Calculated properties

Task: estimate the r2SCAN result for a dilute Sn solute in FeCo₃ (No. 221).
Answer: enthalpy of solution of Sn 0.83 eV, enthalpy of solution of Sn at saturation 0.83 eV and relaxation volume of the Sn solute 7.9 Å³

Task: estimate the r2SCAN result for the (112) facet of PrMgGe (No. 129).
Answer: specific surface energy 0.9 J/m2